- TaNbNi (Fmmm), (110) surface, 6.3 Å film: HSE06 calculated electronic band gap 0.00 eV
- NaFeO6I (P312): HISS calculated electronic band gap 3.87 eV
- Tl2PdClBr3 (Amm2): HSE06 calculated electronic band gap 2.04 eV
- intermetallic Mn5Rh (P-62m), (10-10)-oriented surface, 11.3 Å film: HSE06 calculated electronic band gap 0.00 eV
- Mg2Zn4GeO8 (I4/mmm): PBE0 calculated electronic band gap 4.23 eV
- barium zinc antimonide Ba2ZnSb2 (Cmc21): HSEsol calculated electronic band gap 0.74 eV
- Ba2Cu2PSb (Amm2): r2SCAN calculated electronic band gap 0.00 eV
- intermetallic Pd4Ag3, (101) slab, about 8 Å thick ({771} on the underlying cubic axes), with Mg for the outermost Ag: HSE06 calculated electronic band gap 0.00 eV